Simulation summary

With GGA-PBE, we obtain for ordered Cd0.8Hg0.2S (I-4m2, no. 119) a hole effective mass (harmonic mean over directions) of 0.230 m_0, an isotropic shear modulus μ (Hill approximation) of 17.03 GPa, a Hill-averaged Young's modulus of 46.18 GPa, a C11 of 81.88 GPa and a C12 of 31.28 GPa.
With PBEsol+D3(BJ), we obtain for As2S3 (P-1, no. 2) a hole effective mass (harmonic mean over directions) of 1.163 m_0.
With PBE+D3(BJ), we obtain for ordered Cs0.5Rb0.5Cl (P4/mmm, no. 123) (remark: doubtful) a hole effective mass (harmonic mean over directions) of 1.558 m_0.
Calculations on InAl3O6 (R3) with GGA-PBEsol yield a hole effective mass (harmonic mean over directions) of 2.101 m_0.
With r2SCAN+D3(BJ), we obtain for Zn2Be2Se3Te (Pmm2, no. 25) (remark: doubtful) a hole effective mass (harmonic mean over directions) of 0.438 m_0.
With optB88-vdW, we obtain for KRbS3 (Cmc2_1, no. 36) a hole effective mass (harmonic mean over directions) of 2.518 m_0.
Calculations on Nb2Ta2Ba5O15 (P-3m1, no. 164) with GGA-PBEsol yield a hole effective mass (harmonic mean over directions) of 1.451 m_0, an isotropic shear modulus μ (Hill approximation) of 64.20 GPa, a Hill-averaged Young's modulus of 164.4 GPa, a C11 of 243.1 GPa, a C12 of 82.38 GPa and a C13 of 73.68 GPa.
Calculations on a 2D sheet of MoW3S6Se2 (Cm, no. 8) (2 layers) with PBE+D3(BJ) yield a hole effective mass (harmonic mean over directions) of 1.063 m_0.
Calculations on 2H-WSSe with PBE+D3(BJ) yield a hole effective mass (harmonic mean over directions) of 0.714 m_0.
With DFT-LDA, we obtain for ordered W0.5Mo0.5O2 (Cm, no. 8) a hole effective mass (harmonic mean over directions) of 0.455 m_0.
Calculations on ScIn2LaO6 (R3, no. 146) with GGA-PBEsol (remark: doubtful) yield a hole effective mass (harmonic mean over directions) of 2.422 m_0.
With r2SCAN meta-GGA, we obtain for SnHfGe2O8 (P2) (remark: doubtful) a hole effective mass (harmonic mean over directions) of 1.520 m_0.
Calculations on Sr3ZrHfTiO9 (Amm2) with RPBE yield a hole effective mass (harmonic mean over directions) of 1.500 m_0.
Calculations on α-CsCl with GGA-PBE yield a hole effective mass (harmonic mean over directions) of 1.295 m_0.
Calculations on Mg2Zn3CdO6 (Cm) with PBE+D3 yield a hole effective mass (harmonic mean over directions) of 0.738 m_0 and a ΔE_mix vs. Cm MgZn2O3 and Cm MgCd2O3 of 6.760 meV atom⁻¹.
Calculations on InGdN2 (R-3m, no. 166) with r2SCAN meta-GGA yield a hole effective mass (harmonic mean over directions) of 0.610 m_0 and a maximum site-projected spin moment of 6.752 Bohr magnetons.
With GGA-PBEsol, we obtain for pyrochlore Hf2La2O7 (Fd-3m, no. 227) (remark: doubtful) a hole effective mass (harmonic mean over directions) of 0.745 m_0.
Calculations on ordered AlP0.5As0.5 (R3m, no. 160) with PBE+D3(BJ) yield a hole effective mass (harmonic mean over directions) of 0.275 m_0.
Calculations on Cd10SeSTe8 (Pm) with GGA-PBE yield a hole effective mass (harmonic mean over directions) of 0.141 m_0.
Calculations on ordered Mg0.8Zn0.2O (C2/m, no. 12) with GGA-PBE yield a hole effective mass (harmonic mean over directions) of 1.239 m_0.
Calculations on Ba2PbZr2TiO9 (P3m1) with GGA-PBE (remark: doubtful) yield a hole effective mass (harmonic mean over directions) of 1.508 m_0.
With GGA-PBEsol, we obtain for InYSi2O7 (C2, no. 5) (remark: doubtful) a hole effective mass (harmonic mean over directions) of 2.360 m_0.
With PBE+D4, we obtain for ordered Mg0.5Zn0.5Se (P3m1, no. 156) a hole effective mass (harmonic mean over directions) of 0.337 m_0.
Calculations on TiZrSrBaO6 (F-43m, no. 216) with GGA-PBE yield a hole effective mass (harmonic mean over directions) of 1.230 m_0.